First-principles data

- Nb7Sn (I4/mmm, #139), -1.2% biaxial strain parallel to (110): LDA density of states within about 0.2 eV of the Fermi energy 1.198 states/eV per atom
- Co3Ni5 (Pmm2, #25): MS0 density of states within about 0.2 eV of the Fermi energy 0.759 states/eV per atom, degree of spin polarisation around EF -60.25 %, largest local spin magnetic moment μ_spin 1.931 μB
- NbNi3 (Pmmn, #59), +2.25% shear, axes [010] and [100]: BEEF-vdW density of states within about 0.2 eV of the Fermi energy 0.645 states/eV per atom
- ScIrFeB2 (I-4m2, #119): r2SCAN density of states within about 0.2 eV of the Fermi energy 0.399 states/eV per atom, degree of spin polarisation around EF -10.92 %, largest local spin magnetic moment μ_spin 2.319 μB
- YUO4 (P4/mmm, #123), +2.4% biaxial strain parallel to (001): PBEsol (remark: doubtful) density of states within about 0.2 eV of the Fermi energy 0.850 states/eV per atom, degree of spin polarisation around EF 98.24 %
- CoReS4 (Cmmm): TPSS density of states within about 0.2 eV of the Fermi energy 0.830 states/eV per atom
- PrMo2Si2C (P4/mmm): HSE06 density of states within about 0.2 eV of the Fermi energy 0.304 states/eV per atom
- TaGe2 (I4/mmm): HISS density of states within about 0.2 eV of the Fermi energy 0.208 states/eV per atom, average Fermi velocity 10.40 10⁵ m/s, isotropic shear modulus μ (Hill approximation) 152.5 GPa, polycrystalline Young's modulus (Hill) 355.1 GPa, relative energy E_rel (reference: P6222 structure) 67.60 meV atom⁻¹, Poisson's ratio (Voigt–Reuss–Hill average) 0.164
- InB3NP3 (Pm, #6): HSE06 density of states within about 0.2 eV of the Fermi energy 0.128 states/eV per atom
- TiZr2C2 (Immm, #71), +3% biaxial strain parallel to (001): r²SCAN+SOC density of states within about 0.2 eV of the Fermi energy 0.517 states/eV per atom
- IrCu4Ag (P3m1, #156), under uniaxial strain of +2% in the [11-20] direction: HISS (remark: doubtful: the average over energy may be far from the value at the Fermi level itself, and can even change the other way) density of states within about 0.2 eV of the Fermi energy 0.344 states/eV per atom
- AuRh7 (Fm-3m, #225), under uniaxial strain of +1.2% in the [110] direction: PBEsol density of states within about 0.2 eV of the Fermi energy 1.635 states/eV per atom, E_strain 2.168 meV atom⁻¹, uniaxial stress (tension positive) 4.029 GPa
- rutile VO2, under uniaxial strain of -0.75% in the [110] direction: MN15-L density of states within about 0.2 eV of the Fermi energy 0.417 states/eV per atom, degree of spin polarisation around EF 100 %, largest local spin magnetic moment μ_spin 1.261 μB
- L12 Au3Cu: optB88-vdW (remark: doubtful) density of states within about 0.2 eV of the Fermi energy 0.331 states/eV per atom
- WRu8 (I4/mmm, #139): WC density of states within about 0.2 eV of the Fermi energy 1.124 states/eV per atom
- NbIr (P4/mmm): AM05+SOC density of states within about 0.2 eV of the Fermi energy 0.850 states/eV per atom, average Fermi velocity 5.777 10⁵ m/s
- Sc4BiTe3 (Pmmm, #47), using the Sc4BiSe3 cell parameters: r2SCAN density of states within about 0.2 eV of the Fermi energy 0.526 states/eV per atom
- CuAl2-type AgIn2, under uniaxial strain of -0.75% in the [001] direction: r2SCAN density of states within about 0.2 eV of the Fermi energy 0.383 states/eV per atom
- Hf2ZrS3Te3 (P3m1): SG4 density of states within about 0.2 eV of the Fermi energy 0.275 states/eV per atom
- Co4Al3Si (R3, #146), +3.6% shear, axes [1-100] and [0001]: MS-B86bl density of states within about 0.2 eV of the Fermi energy 0.739 states/eV per atom
- GdCu2P2 (I4/mmm, #139): PBEsol+SOC density of states within about 0.2 eV of the Fermi energy 0.353 states/eV per atom, largest local spin magnetic moment μ_spin 6.688 μB, largest orbital moment magnitude on any atom 0.070 μB
- HfCoGa2 (Cmcm, #63): GAM density of states within about 0.2 eV of the Fermi energy 0.468 states/eV per atom
- Sc4RhCu3 (P4/mmm): PBEsol+SOC density of states within about 0.2 eV of the Fermi energy 0.758 states/eV per atom
- ScCuO3 (R-3c, #167): r²SCAN+SOC density of states within about 0.2 eV of the Fermi energy 0.238 states/eV per atom
- Ag5Li3 (P4/mmm): optB88-vdW density of states within about 0.2 eV of the Fermi energy 0.353 states/eV per atom
- FeZnPb2O6 (R3, #146), uniaxial strain ∥ [0001]: +3%, transverse dimensions constant: SOGGA density of states within about 0.2 eV of the Fermi energy 0.252 states/eV per atom, degree of spin polarisation around EF -25.92 %, largest local spin magnetic moment μ_spin 3.701 μB
- BaRh3Zn2 (P6/mmm), -1.2% biaxial strain in the (0001) plane: HSE06 (remark: doubtful: the average over energy may be far from the value at the Fermi level itself, and can even change the other way) density of states within about 0.2 eV of the Fermi energy 0.397 states/eV per atom
- CuInSb (I4mm, #107), using the AgInSb cell parameters: PBEsol density of states within about 0.2 eV of the Fermi energy 0.444 states/eV per atom, C11 56.10 GPa, C12 30.76 GPa, C13 8.38 GPa, C33 19.82 GPa, C44 -10.74 GPa
- NbOs3 (Pm-3m, #221): PBEsol density of states within about 0.2 eV of the Fermi energy 1.045 states/eV per atom, average Fermi velocity 4.951 10⁵ m/s, isotropic shear modulus μ (Hill approximation) 184.3 GPa, polycrystalline Young's modulus (Hill) 472.1 GPa, C12 268.6 GPa, C44 225.5 GPa
- ordered Cs0.5K0.5InPb (P4mm, #99): TPSS (remark: doubtful: the k-mesh, or the interpolation on it, may be too coarse) density of states within about 0.2 eV of the Fermi energy 0.215 states/eV per atom
- Nb5MoCo4 (P4/mmm, #123): WC density of states within about 0.2 eV of the Fermi energy 1.130 states/eV per atom
- MgRh5P (P4/mmm, #123): PBEsol density of states within about 0.2 eV of the Fermi energy 0.829 states/eV per atom